First-principles data

[DFT (r2SCAN)] amorphous InGaZnO4 with a low mass density of 5.53 g cm⁻³, In atom (bonded to 5 O; 3.73 Å from the defect) at an O vacancy holding one H (charge -1; as H on metal; the missing O was bonded to 1 In, 1 Ga and 1 Zn; nearest metals Ga at 1.8 Å, Zn at 1.9 Å, In at 2.6 Å, Ga at 2.8 Å and Ga at 3.4 Å) (remark: not checked against measurements; a learned potential made the glass; metals trap two of the electrons, and in HSE06 such forms are almost never as stable as charge +1; without the cell's charged background, about 0.2 eV higher per unit of positive charge; with the core hole its sign may differ): initial-state In 1s binding-energy shift (relative to its element's mean in the defect-free film) = 0.14 eV, initial-state In 1s binding-energy shift (relative to the same atom without the defect) = 0.25 eV